First-principles data

Compound, Case, Functional, Remark, Result
amorphous indium-gallium oxide (1:2 In:Ga), "In atom (bonded to 7 O; 3.41 Å from the defect) at an O vacancy holding one H (charge +1; as H on metal; the missing O was bonded to 2 Ga; nearest metals Ga at 1.8 Å, Ga at 2.0 Å, Ga at 2.7 Å, In at 3.3 Å and In at 3.6 Å)", LAK on r2SCAN geometries, "such values missed their lab check, which had only other elements; a learned potential made the glass", indium-115 quadrupolar coupling C_Q -66 MHz
amorphous In-Ga-Zn oxide (In:Ga:Zn = 3:1:1), "In atom (bonded to 5 O and 1 H; to 6 O without the defect; 2.01 Å from the defect) at an O vacancy with one H 3.6 Å away (charge -1; as H on metal; the missing O was bonded to 2 In and 1 Zn; the metals nearest to the vacant site are In at 1.6 Å, In at 2.1 Å, In at 2.2 Å, Zn at 2.6 Å and Zn at 3.1 Å)", LAK on r2SCAN geometries, "such values missed their lab check, which had only other elements; a learned potential made the glass; it may ionize in a larger cell; metals trap two of the electrons, and in HSE06 such forms are almost never as stable as charge +1", indium-115 quadrupolar coupling C_Q -170 MHz
amorphous indium-gallium oxide (1:1 In:Ga), "In atom (bonded to 6 O at 2.13 to 2.36 Å), pristine structure from quench run 7", r2SCAN with semicore states, "such values missed their lab check, which had only other elements; a learned potential made the glass", indium-115 quadrupolar coupling C_Q -211 MHz
glassy In2O3, "In atom (bonded to 5 O; to 6 O without the defect; 2.62 Å from the defect) at an O vacancy holding one H (charge +1; as H on metal; the missing O was bonded to 4 In; nearest metals In at 2.0 Å, In at 2.4 Å, In at 2.5 Å, In at 2.6 Å and In at 3.4 Å)", r2SCAN meta-GGA, "such values missed their lab check, which had only other elements; a learned potential made the glass", indium-115 quadrupolar coupling C_Q 165 MHz; asymmetry parameter η of the electric field gradient tensor 0.64
a-InGaZnO4 obtained at a quenching rate of 270 K ps⁻¹, "In atom (bonded to 5 O; to 4 O without the defect; 3.96 Å from the defect) at an O vacancy with one H 4.6 Å away (charge +1; as H on metal; the missing O was bonded to 1 In and 3 Zn; the metals nearest to the vacant site are Zn at 1.9 Å, Zn at 2.3 Å, In at 2.6 Å, Zn at 2.9 Å and Ga at 3.2 Å)", HSE06 on r2SCAN geometries, "such values missed their lab check, which had only other elements; a learned potential made the glass; includes a lasting rearrangement of the glass", indium-115 quadrupolar coupling C_Q -334 MHz
amorphous indium gallium zinc oxide with an atomic ratio of In:Ga:Zn = 10:1:1, "In atom (bonded to 5 O; 3.16 Å from the defect) at an O vacancy holding one H (charge -1; as H on metal; the missing O was bonded to 4 In; nearest metals In at 2.0 Å, In at 2.5 Å, In at 2.5 Å, Ga at 2.7 Å and In at 3.2 Å)", r2SCAN meta-GGA, "such values missed their lab check, which had only other elements; a learned potential made the glass; it may ionize in a larger cell; metals trap two of the electrons, and in HSE06 such forms are almost never as stable as charge +1; includes a lasting rearrangement of the glass", indium-115 quadrupolar coupling C_Q 323 MHz; asymmetry parameter η of the electric field gradient tensor 0.54
amorphous indium-zinc oxide (5:1 In:Zn), "In atom (bonded to 5 O; 2.32 Å from the defect) at an O vacancy holding two H (charge +2; as one H on metal and a hydroxyl; the missing O was bonded to 3 In; nearest metals In at 2.0 Å, In at 2.1 Å, In at 2.3 Å, Zn at 3.4 Å and In at 3.6 Å)", LAK on r2SCAN geometries, "such values missed their lab check, which had only other elements; a learned potential made the glass", indium-115 quadrupolar coupling C_Q 381 MHz
amorphous indium gallium zinc oxide with an atomic ratio of In:Ga:Zn = 5:1:6, "In atom (bonded to 6 O; 3.92 Å from the defect) at an O vacancy holding two H (charge +2; as one H on metal and a hydroxyl; the missing O was bonded to 4 Zn; nearest metals Zn at 1.9 Å, Zn at 1.9 Å, Zn at 2.0 Å, Zn at 2.0 Å and Ga at 3.6 Å)", r2SCAN meta-GGA, "such values missed their lab check, which had only other elements; a learned potential made the glass", indium-115 quadrupolar coupling C_Q 228 MHz; asymmetry parameter η of the electric field gradient tensor 0.79
amorphous indium-zinc oxide (2:1 In:Zn), "In atom (bonded to 6 O; 3.66 Å from the defect) at interstitial H (charge -1; as H on metal; nearest metals Zn at 1.9 Å, In at 2.0 Å, Zn at 2.1 Å, Zn at 2.8 Å and In at 3.3 Å)", r2SCAN meta-GGA, "such values missed their lab check, which had only other elements; a learned potential made the glass; usually not the lowest form at this charge", indium-115 quadrupolar coupling C_Q -268 MHz; asymmetry parameter η of the electric field gradient tensor 0.44
amorphous indium gallium zinc oxide with an atomic ratio of In:Ga:Zn = 1:1:4, "In atom (bonded to 6 O; 2.86 Å from the defect) at interstitial H (charge +1; as a hydroxyl; nearest metals Zn at 2.3 Å, Ga at 2.6 Å, Ga at 2.7 Å, In at 2.9 Å and Zn at 2.9 Å)", r2SCAN meta-GGA, "such values missed their lab check, which had only other elements; a learned potential made the glass", indium-115 quadrupolar coupling C_Q 69 MHz; asymmetry parameter η of the electric field gradient tensor 0.43
amorphous indium-gallium oxide (2:1 In:Ga), "In atom (neighbours O at 2.12, 2.14, 2.15, 2.20, 2.21 and 2.22 Å; nearest metal Ga at 3.15 Å; 2.69 Å from the defect) at interstitial H (charge +1; as a hydroxyl; nearest metals In at 2.5 Å, In at 2.7 Å, Ga at 2.7 Å, In at 2.7 Å and In at 2.9 Å)", r2SCAN meta-GGA, "such values missed their lab check, which had only other elements; a learned potential made the glass; the sign means little, as η is near 1", indium-115 quadrupolar coupling C_Q -141 MHz; asymmetry parameter η of the electric field gradient tensor 0.99
amorphous indium gallium zinc oxide with an atomic ratio of In:Ga:Zn = 4:1:1, "In atom (bonded to 5 O; 3.82 Å from the defect) at an O vacancy holding one H (charge +1; as H on metal; the missing O was bonded to 4 In; nearest metals In at 2.1 Å, In at 2.2 Å, In at 2.3 Å, In at 2.8 Å and In at 3.8 Å)", r2SCAN meta-GGA, "such values missed their lab check, which had only other elements; a learned potential made the glass", indium-115 quadrupolar coupling C_Q 269 MHz; asymmetry parameter η of the electric field gradient tensor 0.11
amorphous In-Ga oxide (In:Ga = 3:1), "In atom (bonded to 6 O at 2.09 to 2.40 Å), defect-free, quenched sample 7", LAK on r2SCAN geometries, "such values missed their lab check, which had only other elements; a learned potential made the glass; the sign means little, as η is near 1", indium-115 quadrupolar coupling C_Q -235 MHz
amorphous indium gallium zinc oxide with an atomic ratio of In:Ga:Zn = 3:2:1, "In atom (bonded to 6 O; 2.86 Å from the defect) at interstitial H (charge -1; as a hydroxyl; nearest metals Ga at 2.3 Å, In at 2.3 Å, In at 2.6 Å, In at 2.9 Å and Ga at 2.9 Å)", r2SCAN meta-GGA, "such values missed their lab check, which had only other elements; a learned potential made the glass; it may ionize in a larger cell; metals trap two of the electrons, and in HSE06 such forms are almost never as stable as charge +1", indium-115 quadrupolar coupling C_Q 215 MHz; asymmetry parameter η of the electric field gradient tensor 0.39
amorphous indium gallium zinc oxide with an atomic ratio of In:Ga:Zn = 2:3:1, "In atom (bonded to 6 O; 3.31 Å from the defect) at interstitial H (charge -1; as H on metal; nearest metals In at 2.0 Å, In at 2.0 Å, Ga at 2.6 Å, Zn at 3.2 Å and In at 3.3 Å)", LAK on r2SCAN geometries, "such values missed their lab check, which had only other elements; a learned potential made the glass; usually not the lowest form at this charge", indium-115 quadrupolar coupling C_Q -110 MHz
amorphous indium-zinc oxide (1:3 In:Zn), "In atom (with a share of the trapped electrons; neighbours O at 2.12, 2.18, 2.28 and 2.30 Å; nearest metal Zn at 2.86 Å; 1.71 Å from the defect) at an O vacancy with one H 2.4 Å away (charge -1; as H on metal; the missing O was bonded to 1 In and 3 Zn; the metals nearest to the vacant site are In at 1.7 Å, Zn at 1.8 Å, Zn at 2.0 Å, Zn at 2.3 Å and In at 3.3 Å)", HSE06 on r2SCAN geometries, "such values missed their lab check, which had only other elements; a learned potential made the glass; it may ionize in a larger cell; metals trap two of the electrons, and in HSE06 such forms are almost never as stable as charge +1", indium-115 quadrupolar coupling C_Q -278 MHz; asymmetry parameter η of the electric field gradient tensor 0.86
amorphous indium gallium zinc oxide with an atomic ratio of In:Ga:Zn = 2:1:3, "In atom (bonded to 5 O; 3.76 Å from the defect) at interstitial H (charge -1; as H on metal; nearest metals Zn at 1.5 Å, Zn at 1.8 Å, Zn at 1.9 Å, Zn at 2.9 Å and Zn at 3.4 Å)", LAK on r2SCAN geometries, "such values missed their lab check, which had only other elements; a learned potential made the glass; usually not the lowest form at this charge; includes a lasting rearrangement of the glass; the sign means little, as η is near 1", indium-115 quadrupolar coupling C_Q -295 MHz
amorphous indium gallium zinc oxide with an atomic ratio of In:Ga:Zn = 5:1:3, "In atom (bonded to 5 O; 3.24 Å from the defect) at interstitial H (charge -1; as H on metal; nearest metals Zn at 1.7 Å, In at 1.9 Å, Zn at 2.5 Å, Ga at 2.9 Å and In at 3.2 Å)", LAK on r2SCAN geometries, "such values missed their lab check, which had only other elements; a learned potential made the glass; usually not the lowest form at this charge", indium-115 quadrupolar coupling C_Q -187 MHz
amorphous indium gallium zinc oxide with an atomic ratio of In:Ga:Zn = 1:1:2, "In atom (with a share of the trapped electrons; neighbours O at 2.17, 2.18, 2.50 and 2.53 Å; nearest metal Zn at 2.66 Å; 1.79 Å from the defect) at an O vacancy holding one H (charge -1; as H on metal; the missing O was bonded to 1 In and 3 Zn; nearest metals Zn at 1.7 Å, In at 1.8 Å, Zn at 2.2 Å, Zn at 2.5 Å and Zn at 3.5 Å)", LAK on r2SCAN geometries, "such values missed their lab check, which had only other elements; a learned potential made the glass; it may ionize in a larger cell; metals trap two of the electrons, and in HSE06 such forms are almost never as stable as charge +1; the sign means little, as η is near 1", indium-115 quadrupolar coupling C_Q -266 MHz; asymmetry parameter η of the electric field gradient tensor 0.99
amorphous indium-zinc oxide (1:5 In:Zn), "In atom (bonded to 5 O; 3.65 Å from the defect) at an O vacancy holding two H (charge +2; as one H on metal and a hydroxyl; the missing O was bonded to 2 In and 2 Zn; nearest metals Zn at 1.8 Å, In at 2.4 Å, In at 2.4 Å, Zn at 2.8 Å and Zn at 3.6 Å)", LAK on r2SCAN geometries, "such values missed their lab check, which had only other elements; a learned potential made the glass", indium-115 quadrupolar coupling C_Q 319 MHz
amorphous indium-zinc oxide (1:1 In:Zn), "In atom (bonded to 5 O; to 6 O without the defect; 3.78 Å from the defect) at an O vacancy holding one H (charge +1; as H on metal; the missing O was bonded to 1 In and 2 Zn; nearest metals Zn at 1.8 Å, Zn at 1.9 Å, In at 2.4 Å, In at 3.4 Å and Zn at 3.5 Å)", LAK on r2SCAN geometries, "such values missed their lab check, which had only other elements; a learned potential made the glass", indium-115 quadrupolar coupling C_Q 174 MHz
amorphous indium gallium zinc oxide with an atomic ratio of In:Ga:Zn = 1:2:1, "In atom (neighbours O at 2.08, 2.16, 2.17, 2.23 and 2.27 Å; nearest metal Ga at 2.93 Å; 3.03 Å from the defect) at an O vacancy (charge +2; the missing O was bonded to 1 In, 1 Ga and 1 Zn; nearest metals Ga at 1.9 Å, Zn at 2.1 Å, In at 3.0 Å, In at 3.1 Å and In at 3.4 Å)", HSE06 on r2SCAN geometries, "such values missed their lab check, which had only other elements; a learned potential made the glass; the structure isn't a minimum in HSE06; includes a lasting rearrangement of the glass", indium-115 quadrupolar coupling C_Q 322 MHz; asymmetry parameter η of the electric field gradient tensor 0.61
amorphous indium gallium zinc oxide with an atomic ratio of In:Ga:Zn = 2:1:1, "In atom (bonded to 5 O; to 6 O without the defect; 2.35 Å from the defect) at an O vacancy (charge 0; the missing O was bonded to 2 In, 1 Ga and 1 Zn; nearest metals Ga at 2.2 Å, Zn at 2.2 Å, In at 2.3 Å, In at 2.6 Å and In at 3.0 Å)", LAK on r2SCAN geometries, "such values missed their lab check, which had only other elements; a learned potential made the glass; includes a lasting rearrangement of the glass", indium-115 quadrupolar coupling C_Q 161 MHz